wurtzite CdS (No. 186), at a pressure of 3 GPa by GGA-PBE (remark: doubtful) -> mean electronic relative permittivity 6.014, long-wavelength refractive index (mean over directions) 2.452; vs observed: CdS (greenockite, P63mc) at ambient pressure: refractive index 2.506 (at 589 nm); CdS (wurtzite, P63mc) at ambient pressure: electronic permittivity 5.2 (averaged)
monoclinic TaAlO4 (No. 13) by GGA-PBEsol -> calculated band gap 3.62 eV
monoclinic Sc2Mg3N4 (No. 15), cell parameters taken from Mg3Al2N4 by GGA-PBE -> mean distance to the nearest neighbour 1.986 Å, mean distance from the Sc site to its 4 nearest neighbours 2.032 Å
tetragonal Hf2PbSrO6 (No. 123) by LDA -> volume 13.3 Å³/atom